{"formula": "wurtzite GaN in which Zn replaces 8.33% of the cations and O replaces 8.33% of the anions", "case": "cell and ions relaxed to zero stress, one Ga44Zn4N44O4 SQS cell, single ferroelectric domain", "xc": "r²SCAN+rVV10", "remark": "this method missed its lab check", "piezoelectric constant d33 [pm/V]": 2.9, "piezoelectric constant d31 [pm/V]": -1.5, "piezoelectric constant d15 [pm/V]": -3.5, "piezoelectric constant d33,f of a clamped film (along c) [pm/V]": 2.14}
{"formula": "Cd-substituted wurtzite ZnO (25% cation-site substitution)", "case": "cell and ions relaxed to zero stress, one Zn36Cd12O48 SQS cell, single ferroelectric domain", "xc": "DFT-LDA", "remark": "the same calculation in r2SCAN+rVV10 missed its lab check; the gap is narrow, which makes responses unsure", "piezoelectric constant d33 [pm/V]": 17.1, "piezoelectric constant d31 [pm/V]": -8.3, "piezoelectric constant d15 [pm/V]": -18.0, "piezoelectric constant d33,f of a clamped film (along c) [pm/V]": 7.19}
{"formula": "wurtzite GaN with 8.33% Zn and 8.33% Sn on the cation sublattice", "case": "cell and ions relaxed to zero stress, one Ga40Zn4Sn4N48 SQS cell, single ferroelectric domain", "xc": "DFT-LDA", "remark": "the same calculation in r2SCAN+rVV10 missed its lab check", "piezoelectric constant d33 [pm/V]": 3.5, "piezoelectric constant d31 [pm/V]": -1.8, "piezoelectric constant d15 [pm/V]": -4.0, "piezoelectric constant d33,f of a clamped film (along c) [pm/V]": 2.55}
{"formula": "wurtzite Al0.67Sc0.33N in which Be replaces 4.17% of the cations and O replaces 4.17% of the anions", "case": "cell and ions relaxed to zero stress, one Al30Sc16Be2N46O2 SQS cell, single ferroelectric domain", "xc": "GGA-PBEsol", "remark": "the same calculation in r2SCAN+rVV10 missed its lab check", "piezoelectric constant d33 [pm/V]": 30.7, "piezoelectric constant d31 [pm/V]": -10.7, "piezoelectric constant d15 [pm/V]": -2.3, "piezoelectric constant d33,f of a clamped film (along c) [pm/V]": 15.83}
{"formula": "polar orthorhombic Hf0.5Zr0.5O2 (space group 29) with cation-site Eu at 6.25% and compensating O vacancies on 1.56% of the O sublattice", "case": "no applied stress, random alloy modelled by one Hf15Zr15Eu2O63 SQS, single-domain, axis convention: 1 the longest axis, 3 parallel to P on the fluorite-referenced branch", "xc": "HSE", "remark": "not checked against measurements", "piezoelectric constant d33 [pm/V]": -1.7, "piezoelectric constant d31 [pm/V]": -3.6, "piezoelectric constant d32 [pm/V]": -2.2, "piezoelectric constant d15 [pm/V]": -4.0, "piezoelectric constant d24 [pm/V]": 6.4, "piezoelectric constant d33,f of a clamped film (along c) [pm/V]": -3.40}
{"formula": "wurtzite AlN with 8.33% Ca and 8.33% Ge on the cation sublattice", "case": "cell and ions relaxed to zero stress, one Al40Ca4Ge4N48 SQS cell, single ferroelectric domain", "xc": "r²SCAN+rVV10", "remark": "this method missed its lab check", "piezoelectric constant d33 [pm/V]": 6.0, "piezoelectric constant d31 [pm/V]": -2.5, "piezoelectric constant d15 [pm/V]": -3.7, "piezoelectric constant d33,f of a clamped film (along c) [pm/V]": 4.33}
{"formula": "Nd-substituted wurtzite GaN (25% cation-site substitution)", "case": "cell and ions relaxed to zero stress, one Ga36Nd12N48 SQS cell, single ferroelectric domain", "xc": "r²SCAN", "remark": "the same calculation in r2SCAN+rVV10 missed its lab check", "piezoelectric constant d33 [pm/V]": 7.5, "piezoelectric constant d31 [pm/V]": -3.9, "piezoelectric constant d15 [pm/V]": -6.5, "piezoelectric constant d33,f of a clamped film (along c) [pm/V]": 4.26}
{"formula": "w-AlN with Mg at 18.8% of the metal sites and charge-balancing vacancies at 6.25% of the N sites", "case": "cell and ions relaxed to zero stress, one Al39Mg9N45 SQS cell, single ferroelectric domain", "xc": "r²SCAN+rVV10", "remark": "this method missed its lab check", "piezoelectric constant d33 [pm/V]": 11.2, "piezoelectric constant d31 [pm/V]": -3.9, "piezoelectric constant d15 [pm/V]": -3.3, "piezoelectric constant d33,f of a clamped film (along c) [pm/V]": 7.93}